Computed values

At the PBE+D3(BJ) level, a two-dimensional (2D) nanosheet of rhombohedral Sb₂STe₂ in R3m (number of layers: 3) shows a cleavage energy of 0.58 J/m^2. At the r²SCAN+D3(BJ) level, a two-dimensional (2D) nanosheet of monoclinic ordered W₀.₅Mo₀.₅O₂ in Cm (number of layers: 5) shows a cleavage energy of 0.46 J/m^2. According to PBE+D3(BJ), a two-dimensional (2D) nanosheet of orthorhombic Cu₂WS₂Se₂ in Cmm2 (number of layers: 1) has a cleavage energy of 0.39 J/m^2. At the DFT-LDA level, a two-dimensional (2D) nanosheet of rhombohedral GeCrTe₃ in R3̄ (number of layers: 1) shows a cleavage energy of 0.21 J/m^2.